ZnCu₂GeTe₄ (#121) was studied in r2SCAN+rVV10, where its mean coefficient of linear thermal expansion at 1000 K equals 10.3 10⁻⁶/K and its mean coefficient of linear thermal expansion at 1300 K equals 10.5 10⁻⁶/K.

Cu3Au-type Ir₃Zr was studied in r2SCAN, where its mean coefficient of linear thermal expansion at 100 K equals 4.9 10⁻⁶/K, its mean coefficient of linear thermal expansion at 200 K equals 6.5 10⁻⁶/K, its mean coefficient of linear thermal expansion at 300 K equals 6.9 10⁻⁶/K, its mean coefficient of linear thermal expansion at 400 K equals 7.0 10⁻⁶/K, its mean coefficient of linear thermal expansion at 500 K equals 7.1 10⁻⁶/K and its mean coefficient of linear thermal expansion at 700 K equals 7.3 10⁻⁶/K.

pyrochlore Ru₂Lu₂O₇ was studied in r2SCAN, where its mean coefficient of linear thermal expansion at 1000 K equals 9.6 10⁻⁶/K and its mean coefficient of linear thermal expansion at 1300 K equals 9.7 10⁻⁶/K.

Bi₂SrO₆ (#162) was studied in r2SCAN, where its mean coefficient of linear thermal expansion at 200 K equals 5.8 10⁻⁶/K, its mean coefficient of linear thermal expansion at 300 K equals 7.1 10⁻⁶/K, its mean coefficient of linear thermal expansion at 400 K equals 7.7 10⁻⁶/K, its mean coefficient of linear thermal expansion at 500 K equals 8.1 10⁻⁶/K, its mean coefficient of linear thermal expansion at 700 K equals 8.4 10⁻⁶/K and its mean coefficient of linear thermal expansion at 1000 K equals 8.6 10⁻⁶/K.

Within r2SCAN, SrV2O6 (Pnma) is found to have a mean coefficient of linear thermal expansion at 100 K of 6.5 10⁻⁶/K, a mean coefficient of linear thermal expansion at 200 K of 9.9 10⁻⁶/K, a mean coefficient of linear thermal expansion at 300 K of 11.2 10⁻⁶/K, a mean coefficient of linear thermal expansion at 400 K of 11.9 10⁻⁶/K, a mean coefficient of linear thermal expansion at 500 K of 12.2 10⁻⁶/K and a mean coefficient of linear thermal expansion at 700 K of 12.6 10⁻⁶/K.

Within r2SCAN, anti-CdI2-type Ti₂O (#164) is found to have a mean coefficient of linear thermal expansion at 100 K of 2.5 10⁻⁶/K, a mean coefficient of linear thermal expansion at 200 K of 6.1 10⁻⁶/K, a mean coefficient of linear thermal expansion at 300 K of 7.7 10⁻⁶/K, a mean coefficient of linear thermal expansion at 400 K of 8.4 10⁻⁶/K, a mean coefficient of linear thermal expansion at 500 K of 8.8 10⁻⁶/K and a mean coefficient of linear thermal expansion at 700 K of 9.2 10⁻⁶/K.

Within r2SCAN, antiperovskite PdMn₃N (#221) is found to have a mean coefficient of linear thermal expansion at 100 K of 7.2 10⁻⁶/K, a mean coefficient of linear thermal expansion at 200 K of 10.7 10⁻⁶/K, a mean coefficient of linear thermal expansion at 300 K of 12.2 10⁻⁶/K, a mean coefficient of linear thermal expansion at 400 K of 12.8 10⁻⁶/K, a mean coefficient of linear thermal expansion at 500 K of 13.2 10⁻⁶/K and a mean coefficient of linear thermal expansion at 700 K of 13.4 10⁻⁶/K.

ZrHf₂N₂ (#166) was studied in r2SCAN, where its mean coefficient of linear thermal expansion at 100 K equals 3.1 10⁻⁶/K, its mean coefficient of linear thermal expansion at 200 K equals 5.3 10⁻⁶/K, its mean coefficient of linear thermal expansion at 300 K equals 6.3 10⁻⁶/K, its mean coefficient of linear thermal expansion at 400 K equals 6.8 10⁻⁶/K, its mean coefficient of linear thermal expansion at 500 K equals 7.1 10⁻⁶/K and its mean coefficient of linear thermal expansion at 700 K equals 7.4 10⁻⁶/K.